We ran DFT (r2SCAN) on a (10-11)-oriented TaHf4C5 surface (space group R-3m) (outermost layer half a layer of C, subsurface Hf, C, Hf, C and Ta) and found that its surface formation energy is 3.61 J/m².